{"formula": "CS2", "sg": "Cmce", "xc": "r2SCAN+rVV10", "median energy of optical transitions [eV]": 4.345}